With r²SCAN, we obtain for a neutral vacancy on the Si sublattice in ThCr2Si2-type Ir<sub>2</sub>YSi<sub>2</sub> (Si-rich) a formation energy of 3.32 eV.

Calculations on a neutral O vacancy in CdO (F-43m) (O-rich) with r²SCAN yield a formation energy of 2.39 eV.